DFT results

Calculations on HfMgAc2S6 (P2_1/c) with a fit to the RPA's screening (on r2SCAN's bands) yield an inverse screening length of 1.30 Å⁻¹.
With a fit to the RPA's screening (on r2SCAN's bands), we obtain for Ag2LiSbS4 (I-4) an inverse screening length of 1.22 Å⁻¹.
With a fit to the RPA's screening (on r2SCAN's bands), we obtain for In2SeS (P3m1) an inverse screening length of 1.11 Å⁻¹.
Calculations on Cu2Al2TeS3 (C2) with a fit to the RPA's screening (on r2SCAN's bands) yield an inverse screening length of 1.26 Å⁻¹.
Calculations on InGa3As4 (P-43m) with a fit to the RPA's screening (on r2SCAN's bands) yield an inverse screening length of 1.18 Å⁻¹.
With a fit to the RPA's screening (on r2SCAN's bands), we obtain for Ti8Na8S31 (P1) an inverse screening length of 1.24 Å⁻¹.
Calculations on CuLuSe2 (Pnma) with a fit to the RPA's screening (on r2SCAN's bands) yield an inverse screening length of 1.28 Å⁻¹.
Calculations on ZnMgO2 (P4/mmm) with a fit to the RPA's screening (on r2SCAN's bands) yield an inverse screening length of 1.47 Å⁻¹.
Calculations on Lu2SeS2 (C2/c) with a fit to the RPA's screening (on r2SCAN's bands) yield an inverse screening length of 1.29 Å⁻¹.
With a fit to the RPA's screening (on r2SCAN's bands), we obtain for AlGaSr2Li2N4 (P-1) an inverse screening length of 1.33 Å⁻¹.
With a fit to the RPA's screening (on r2SCAN's bands), we obtain for Cs2CaCdCl6 (Fm-3m) an inverse screening length of 1.28 Å⁻¹.
Calculations on In2Tl2SeS3 (C2/c) with a fit to the RPA's screening (on r2SCAN's bands) yield an inverse screening length of 1.18 Å⁻¹.